First-principles data

Calculations on the (100) surface of NbRh2Zn (I4/mmm) (8.1 Å film) with DFT-r2SCAN yield a ⟨dNN⟩ of 2.634 Å, a height difference between the highest and lowest nuclei in the film of 6.408 Å and a shortest interatomic contact of 2.606 Å.
With DFT-r2SCAN, we obtain for the (100) surface plane of Nb5 Ta4 (I4/mmm) (19.7-Å-thick slab) a ⟨dNN⟩ of 2.804 Å, a height difference between the highest and lowest nuclei in the film of 17.82 Å and a shortest interatomic contact of 2.717 Å.
With DFT-PBEsol, we obtain for a (110) film of YbIr (about 12 Å thick, with Ag for the outermost Ir) (remark: doubtful) a ⟨dNN⟩ of 2.805 Å, a vertical distance between the top and bottom atoms of 9.464 Å and a substituent–host NN distance in the slab of 2.850 Å.
With DFT-PBEsol, we obtain for the (100) surface of YFe2GeP (I4mm) (3.9 Å film) a ⟨dNN⟩ of 2.334 Å, a height difference between the highest and lowest nuclei in the film of 3.379 Å and a shortest interatomic contact of 2.226 Å.
With DFT-PBEsol, we obtain for the (010) surface plane of Bi2 Hf2 Pd1 Ru1 (I-42d) (6.8-Å-thick slab) a ⟨dNN⟩ of 2.665 Å, a height difference between the highest and lowest nuclei in the film of 5.076 Å and a shortest interatomic contact of 2.526 Å.
Calculations on the (100) surface plane of Cl2 Cs2 F4 Rh1 (I4/mmm) (13.8-Å-thick slab) with DFT-HSE06 yield a ⟨dNN⟩ of 2.306 Å, a height difference between the highest and lowest nuclei in the film of 13.06 Å and a shortest interatomic contact of 1.886 Å.
Calculations on the (110) surface plane of Co1 Sn4 (Ccce) (5.4-Å-thick slab) with DFT-PBEsol yield a ⟨dNN⟩ of 2.536 Å, a height difference between the highest and lowest nuclei in the film of 3.548 Å and a shortest interatomic contact of 2.494 Å.
Calculations on the (11-20) surface plane of Co3 Rh2 Ru2 (R3m) (3.9-Å-thick slab) with DFT-r2SCAN (remark: doubtful) yield a ⟨dNN⟩ of 2.407 Å, a height difference between the highest and lowest nuclei in the film of 2.590 Å and a shortest interatomic contact of 2.190 Å.
With DFT-HSE06, we obtain for the (001) surface plane of strontium selenite (SrSeO3) (P21/m) (12.5-Å-thick slab) a ⟨dNN⟩ of 1.879 Å, a height difference between the highest and lowest nuclei in the film of 10.87 Å and a shortest interatomic contact of 1.676 Å.
With DFT-r2SCAN, we obtain for the (100) surface plane of Co1 Ni1 Pt2 (I4/mmm) (7.5-Å-thick slab) a ⟨dNN⟩ of 2.579 Å, a height difference between the highest and lowest nuclei in the film of 5.718 Å and a shortest interatomic contact of 2.568 Å.
With DFT-r2SCAN, we obtain for the (110) surface plane of Ir1 Pt1 Si1 (F-43m) (9.9-Å-thick slab) a ⟨dNN⟩ of 2.414 Å, a height difference between the highest and lowest nuclei in the film of 7.947 Å and a shortest interatomic contact of 2.375 Å.
With DFT-PBEsol, we obtain for a thin (11-20)-oriented layer of Ba1 Cu2 Si2 Sr1 (~8 Å thick, outermost Ba replaced by La) a ⟨dNN⟩ of 2.579 Å, a vertical distance between the top and bottom atoms of 6.253 Å and a substituent–host NN distance in the slab of 3.088 Å.
Calculations on the (11-20) surface plane of Co5 Cu2 (R-3m) (3.7-Å-thick slab) with DFT-r2SCAN yield a ⟨dNN⟩ of 2.325 Å, a height difference between the highest and lowest nuclei in the film of 2.446 Å and a shortest interatomic contact of 2.207 Å.
Calculations on the (001) surface plane of scandium tantalate (ScTaO4) (P21) (10.3-Å-thick slab) with DFT-r2SCAN yield a ⟨dNN⟩ of 1.992 Å, a height difference between the highest and lowest nuclei in the film of 9.414 Å and a shortest interatomic contact of 1.938 Å.
Calculations on the (010) surface plane of Pb3 Se4 Sn1 (C2/m) (8.6-Å-thick slab) with DFT-r2SCAN yield a ⟨dNN⟩ of 2.818 Å, a height difference between the highest and lowest nuclei in the film of 6.597 Å and a shortest interatomic contact of 2.741 Å.
With DFT-PBEsol, we obtain for a thin (100)-oriented layer of Ag1 Ga1 Sc1 (approximately 9 Å in thickness, {11-20}-oriented in the parent hexagonal frame, gold in place of the outermost silver) a ⟨dNN⟩ of 2.686 Å, a vertical distance between the top and bottom atoms of 6.984 Å and a substituent–host NN distance in the slab of 2.582 Å.
Calculations on the (010) surface of InGaPSb (Cm) (8.5 Å film) with DFT-r2SCAN yield a ⟨dNN⟩ of 2.477 Å, a height difference between the highest and lowest nuclei in the film of 7.562 Å and a shortest interatomic contact of 2.324 Å.
With DFT-PBEsol, we obtain for a thin (0001)-oriented layer of Cu3 Sn1 (~8 Å thick, outermost Sn replaced by Sb) a ⟨dNN⟩ of 2.589 Å, a vertical distance between the top and bottom atoms of 6.758 Å and a substituent–host NN distance in the slab of 2.762 Å.
With DFT-PBEsol, we obtain for a (010) film of CaY2Te3 (about 9 Å thick, with Mg for the outermost Ca) a ⟨dNN⟩ of 2.954 Å, a vertical distance between the top and bottom atoms of 6.555 Å and a substituent–host NN distance in the slab of 2.886 Å.
With DFT-r2SCAN, we obtain for the (11-20) surface plane of C2 S1 Sc4 Se1 (P-6m2) (8.6-Å-thick slab) a ⟨dNN⟩ of 2.301 Å, a height difference between the highest and lowest nuclei in the film of 8.075 Å and a shortest interatomic contact of 2.142 Å.
With DFT-r2SCAN, we obtain for the (101) surface of CaY2As2 (P4/mbm) (10.5 Å film) a ⟨dNN⟩ of 2.824 Å, a height difference between the highest and lowest nuclei in the film of 9.682 Å and a shortest interatomic contact of 2.714 Å.
Calculations on the (11-20) surface plane of Cu1 Ga2 Ni3 Zr2 (P3m1) (10.2-Å-thick slab) with DFT-r2SCAN yield a ⟨dNN⟩ of 2.472 Å, a height difference between the highest and lowest nuclei in the film of 8.334 Å and a shortest interatomic contact of 2.365 Å.
Calculations on the (10-10) surface of TiCu2 (P63/mmc) (12.5 Å film) with DFT-r2SCAN yield a ⟨dNN⟩ of 2.512 Å, a height difference between the highest and lowest nuclei in the film of 11.27 Å and a shortest interatomic contact of 2.344 Å.
Calculations on the (10-10) surface plane of Al3 Ru6 Ta1 Ti2 (P-3m1) (3.7-Å-thick slab) with DFT-r2SCAN yield a ⟨dNN⟩ of 2.445 Å, a height difference between the highest and lowest nuclei in the film of 2.535 Å and a shortest interatomic contact of 2.222 Å.
Calculations on the (110) surface plane of Ga2 Hf1 Zn2 (Cmcm) (7.6-Å-thick slab) with DFT-r2SCAN yield a ⟨dNN⟩ of 2.619 Å, a height difference between the highest and lowest nuclei in the film of 6.867 Å and a shortest interatomic contact of 2.491 Å.
With DFT-r2SCAN, we obtain for the (10-10) surface plane of Ga2 Ru1 Sc6 (P-62m) (13.2-Å-thick slab) a ⟨dNN⟩ of 2.758 Å, a height difference between the highest and lowest nuclei in the film of 11.54 Å and a shortest interatomic contact of 2.591 Å.
With DFT-HSE06, we obtain for the (110) surface plane of Ba2 Nb2 O7 (C2/m) (18.6-Å-thick slab) a ⟨dNN⟩ of 1.973 Å, a height difference between the highest and lowest nuclei in the film of 17.36 Å and a shortest interatomic contact of 1.800 Å.
Calculations on the (100) surface plane of Ni1 Pt1 W1 (I4mm) (5.4-Å-thick slab) with DFT-r2SCAN yield a ⟨dNN⟩ of 2.499 Å, a height difference between the highest and lowest nuclei in the film of 3.990 Å and a shortest interatomic contact of 2.387 Å.
With r²SCAN+rVV10, we obtain for a sheet of CdCl2-type CoCl2 (R-3m) (3 layers) a ⟨dNN⟩ of 2.426 Å, a vertical distance between the top and bottom atoms of 14.14 Å and an average interlayer spacing of 5.742 Å.
Calculations on the (010) surface plane of Nb2 O6 Sc1 (P21/c) (9.5-Å-thick slab) with DFT-r2SCAN yield a ⟨dNN⟩ of 1.920 Å, a height difference between the highest and lowest nuclei in the film of 9.309 Å and a shortest interatomic contact of 1.815 Å.
With DFT-PBEsol, we obtain for a (001) film of SrZn (about 12 Å thick, with Hg for the outermost Zn) a ⟨dNN⟩ of 2.944 Å, a vertical distance between the top and bottom atoms of 10.94 Å and a substituent–host NN distance in the slab of 2.683 Å.
Calculations on a (110) film of Co2GaAl (about 8 Å thick, with Mn for the outermost Al) with DFT-PBEsol yield a ⟨dNN⟩ of 2.406 Å, a vertical distance between the top and bottom atoms of 6.402 Å and a substituent–host NN distance in the slab of 2.438 Å.